Calculated properties

rev-vdW-DF2//r2SCAN+rVV10 predicts that the reaction [C4H9S]* + Hf(MeCp)2Me2 → Me* + [C4H9S]Hf(MeCp)2Me (Hf(MeCp)2Me2 = dimethylbis(methylcyclopentadienyl)hafnium) at a full inhibitor layer of butanethiol (bound by BuSH → C4H9S* + ½ H2; 5.7 per nm²), less one molecule per cell, on bare Ru(0001) (1.57 nm² cell) (remark: not checked against measurements; from a constrained structure, not a true saddle) has a transition-state energy (relative to the separated reactants) of 4.20 eV and an activation barrier (from the adsorbed state) of 4.83 eV.